First-principles data

Crystal; Space group; Functional; Net moment [μB per atom]
o-O₅P₂; -; r2SCAN+rVV10; 0.00
Ba5Hf3Sb2O15; C2/m; r²SCAN; 0.00
CaI₄Sn; Pmm2, #25; rev-vdW-DF2; 0.00
Ca2TlN; R-3m; LDA; 0.00
AlH₆K₂Na; Fm3̄m, #225; HSE; 0.00
NaHS; P21/m; rev-vdW-DF2; 0.00
Bi₃La₃Te₂; I4/mmm, #139; r²SCAN; 0.00
NaVWO6; R3; r²SCAN; 0.00
rhombohedral BaO₃Ti; -; HSE06+D3; 0.00
C₅Ca₃K₄O₁₅; P6̄2m, #189; r²SCAN; 0.00
SbSeBr; Pnma; rev-vdW-DF2; 0.00
TcRh3; P-3m1; r²SCAN; 0.00